DFT results

Within r2SCAN, RhMn₂V [P4/mmm] is found to have a mean Bader basin volume (V) of 11.8 Å³, a mean Bader basin volume (Mn) of 12.3 Å³ and a mean Bader basin volume (Rh) of 18.6 Å³.